First-principles data

Crystal; Symmetry; System; Method; Remark; Result; expt.
LiMn2; I4/mmm; -; DFT (r2SCAN); -; "largest site-resolved magnetic moment 3.98 μ_B; spontaneous magnetization 0.00 T; unsigned degree of spin polarisation at EF 0.00 %; ferromagnetic stabilization energy relative to the lowest competing magnetic order -289 meV per magnetic atom"; -
Co2GaGe; P-6m2; (10-11) surface plane; DFT (r2SCAN); -; γ_surf 1.20 J m⁻²; -
BaZrWN4; C2/m; -; DFT (r2SCAN); -; computed minimum direct band gap 2.62 eV; -
CuZnCoFeS4; P-4m2; -; r2SCAN+rVV10; -; "density 4.34 g cm⁻³; formation energy ΔEcp relative to the most competing phases 227 meV atom⁻¹; atomization energy per atom 3.91 eV per atom; N(EF) 0.43 per eV per atom"; -
MoS3; R-3; -; hybrid DFT (HSE06); -; computed band gap 0.84 eV; -
Zr3O2; Amm2; -; DFT (r2SCAN); -; heat of formation -2.32 eV per atom; -
hcp Fe; P63/mmc; (0001) surface; DFT (r2SCAN); -; work function φ 4.95 eV; Fe (β, Im-3m): work function 4.62 eV (flagged relatively uncertain, photoemission)
SrZn2MoN4; Pc; -; DFT (r2SCAN); -; magnetic moment per atom 0.00 Bohr magnetons per atom; -
BiPtO4; C2/c; -; r2SCAN+rVV10; -; magnetic moment per atom 0.00 Bohr magnetons per atom; -
Ge2ClF3; P213; (201) surface; DFT (r2SCAN); perhaps lowered by a distortion; γ_surf 0.12 J m⁻²; -
ScVAsSe2; P2_1/m; -; r2SCAN+rVV10; -; magnetic moment per atom 0.00 Bohr magnetons per atom; -
CaCoBH; P4/nmm; -; DFT (r2SCAN); -; volume 12.5 Å³ per atom; -